Computed values

| Formula | Case | Functional | Remark | Relaxation volume for q = -1, EF at the VBM [Å³] | ΔV_rel (q = -1, EF = EC) [Å³] | Sensitivity of the defect formation energy to biaxial tensile strain in the (001) plane, charge state -1, electron chemical potential at the VBM [meV/%] | Strain derivative of the defect formation energy under uniaxial tension along [100], charge state -1, Fermi level at the VBM [meV/%] |
|---|---|---|---|---|---|---|---|
| wurtzite GaN | Hg on the Ga site (Hg_Ga), global-minimum configuration found for each charge state | DD-r2SCAN | not checked against measurements | 9.9 | 3.9 | -159 | -54 |